compound & system & theory & result \\
\hline
fourth transition structure for aqueous-phase cleavage of Si-N in Si(NH₂)₂F-N(SiH₃)₂ by H₂PO₄⁻ ion, as a cluster model of silicon nitride & 3 further explicit waters, etchant at 1 mol/L, associative path; at this point: H transfer & ωB97M-V/SMD//B3LYP-D4 & Si-N Wiberg bond order (bond to the leaving group) 0.49; IAO-derived charge of the silicon center 1.78 e; IAO charge on the leaving N -1.20 e \\
TS1 of aqueous Si-N scission by OH⁻ (silicon nitride modeled as the cluster Si(NH₂)₂(OH)-NHSiH₃) & 4 further explicit waters, etchant at 1 mol/L, associative path; at this point: Si-O forms & ωB97M-V/SMD//B3LYP-D4 & Si-N Wiberg bond order (bond to the leaving group) 0.75; IAO-derived charge of the silicon center 1.80 e; IAO charge on the leaving N -1.20 e; Si-O Wiberg bond order (forming bond) 0.09 \\